We ran r2SCAN + SOC on holes in Ga2SbAs [I-42d] (remark: The undoped crystal's own electrons and holes change the coefficient by 10 μV/K or more up to 10¹⁸ per cm³ at 900 K, and the second set's often at heavier doping and lower temperature too. Those values hang on the gap, and on giving electrons and holes the same relaxation time. r2SCAN usually makes a gap too narrow. HSE06 gives these bands a gap of 0.97 eV) and found that its max. power factor/τ (T = 300 K) is 5.5 ×10¹⁰ W/(m K² s), its max. power factor/τ (T = 600 K) is 21 ×10¹⁰ W/(m K² s) and its max. power factor/τ (T = 900 K) is 43 ×10¹⁰ W/(m K² s). When claudetite II (arsenious oxide) is calculated with r2SCAN+rVV10 and r2SCAN, the Fröhlich coupling constant α for electrons is 2.22, the electron polaron binding energy is 137 meV, the polaron effective mass m*p (electron) is 1.6 m0, the Fröhlich coupling constant α for holes is 2.80, the hole polaron binding energy is 178 meV and the m_pol (holes) is 3.0 m0. We ran PBEsol+U on pyrochlore neodymium ruthenate and found that its vibrational frequency with the highest IR intensity is 525 cm^-1, its band strength A of the most intense IR absorption is 5516 km/mol, its total infrared intensity is 11980 km/mol and its maximum polar LO phonon wavenumber is 652 cm^-1. When FeSbSe [P2₁/c] is calculated with HSE, the optical permittivity ε_opt is 20.3, the refr. index is 4.50, the n_max − n_min is 0.593, the R (below Eg) is 0.405 and the electronic polarisability is 11.1 Å³ per formula unit. When CB electrons in strontium zinc tungstate [P2₁/c] is calculated with HSE06 + SOC, the max. power factor/τ (T = 300 K) is 16 ×10¹⁰ W/(m K² s), the max. power factor/τ (T = 600 K) is 25 ×10¹⁰ W/(m K² s) and the max. power factor/τ (T = 900 K) is 25 ×10¹⁰ W/(m K² s). When K₂CdSb(SH)S₃ [P1̄] is calculated with HSE, the optical permittivity ε_opt is 4.09, the refr. index is 2.02, the n_max − n_min is 0.213, the R (below Eg) is 0.114 and the electronic polarisability is 27.8 Å³ per formula unit. We ran HSE on Ag₂SiS₃ [P2₁/c] and found that its optical permittivity ε_opt is 5.42, its refr. index is 2.33, its n_max − n_min is 0.056, its R (below Eg) is 0.159 and its electronic polarisability is 18.3 Å³ per formula unit. We ran r2SCAN+U and HSE06 on MnPtSbO6 [Pc] and found that its vibrational frequency with the highest IR intensity is 557 cm^-1, its band strength A of the most intense IR absorption is 796 km/mol, its total infrared intensity is 6911 km/mol and its maximum polar LO phonon wavenumber is 783 cm^-1. When CB electrons in K₃Cu₃P₂ [R3̄m] is calculated with HSE06 + SOC, the S (600 K, doping 1e+18 cm⁻³) is -603 uV/K, the S (600 K, doping 1e+19 cm⁻³) is -405 uV/K, the S (600 K, doping 1e+20 cm⁻³) is -217 uV/K and the S (600 K, doping 1e+21 cm⁻³) is -82 uV/K. When Li₃GaSiO₅ [Pna2₁] (at 300 K) is calculated with r²SCAN, the intragranular κ_lat along the a axis (grain size 100 nm) is 6.4 W m-1 K-1, the phonon thermal conductivity in the b direction inside one 100 nm grain is 4.1 W m-1 K-1 and the single-grain lattice thermal conductivity κl (c axis, 100 nm grain) is 8.8 W m-1 K-1. When p-type carriers in Bi₂Sn₂Se₅ [P3̄m1] is calculated with r2SCAN + SOC (remark: The undoped crystal's own electrons and holes change the coefficient by 10 μV/K or more up to 10¹⁹ per cm³ at 300 K, up to 10²⁰ at 600 K and up to 10²⁰ at 900 K, and the second set's often at heavier doping and lower temperature too. Those values hang on the gap, and on giving electrons and holes the same relaxation time. r2SCAN usually makes a gap too narrow. HSE06 gives these bands a gap of 0.14 eV), the S (300 K, doping 1e+18 cm⁻³) is 120 uV/K, the S (300 K, doping 1e+19 cm⁻³) is 220 uV/K, the S (300 K, doping 1e+20 cm⁻³) is 168 uV/K and the S (300 K, doping 1e+21 cm⁻³) is 64 uV/K. When stannic selenite [Pa3̄] is calculated with r²SCAN, the most intense Raman peak is 536 cm^-1, the % of total integrated Raman intensity in the dominant peak is 43, the Raman efficiency of the strongest peak is 250 ×10⁻⁹ per cm per sr, the differential Raman cross section per unit volume summed over all lines is 590 ×10⁻⁹ per cm per sr and the isotropic average of the electronic dielectric tensor is 3.24.